DFT results

Formula; Symmetry; Case; Theory; Lowest Γ-point phonon frequency excluding acoustic modes (imaginary reported as negative) [cm-1]
SnH₃Br; No. 36; -; r2SCAN+D3(BJ); 30.56
Ti₂W₃Ni; No. 5; -; GGA-PBEsol; 52.87
Cs₄Ge₂Cl₄IBr₃; No. 38; -; MACE-MPA-0 (machine-learned potential); -132.3
Sc2InAlN4; P4mm; -; PET-OMat-S (machine-learned potential); -180.7
HgF (dimercury difluoride); No. 139; at 0.5 GPa; rev-vdW-DF2; 43.66
La₁₂Pb₃Al; No. 123; -; PET-MAD-S 1.6 (machine-learned potential); -34.06
NbVAu8Ag2; P4/mmm; -; PET-OMat-S (machine-learned potential); 18.46
Zr3Se; Cmcm; -; MACE-MPA-0 (machine-learned potential); 65.08
Pt5Al6; Immm; -; GGA-PBEsol; 58.81
La4Ag2CdGa; R-3m; -; PET-OMat-S (machine-learned potential); 35.67
TaCo4Al3; I4/mmm; -; EAM (force field); 61.96
NbRh2Fe; P4/mmm; -; r²SCAN; 118.8
Fe6CoNi; P-6m2; -; EAM (force field); 36.97
RhCo₂CuAl₄; No. 166; -; PET-OMat-S (machine-learned potential); 103.3
Cd4S3Te; Pm; -; GGA-PBEsol; 28.57
Ni₅SnAs₂; No. 71; -; GGA-PBEsol; 77.06
BaCaTi2O6; Pmm2; -; r²SCAN; -51.63
Mn₃Al₂Si; No. 65; -; GGA-PBEsol; 202.0
MnFe₃Pb₄; No. 146; -; PET-OMat-S (machine-learned potential); 16.36
ZrHfCrC; No. 187; -; SevenNet-l3i5 (machine-learned potential); 39.79
Sc₂PbSb; No. 63; -; GGA-PBEsol; 31.21
CaBi₂TiO₆; No. 187; -; SevenNet-l3i5 (machine-learned potential); -175.8
BaNiGe₂; No. 63; -; HSE; 75.30
NdBiO₂Te; No. 11; -; MACE-MPA-0 (machine-learned potential); 55.54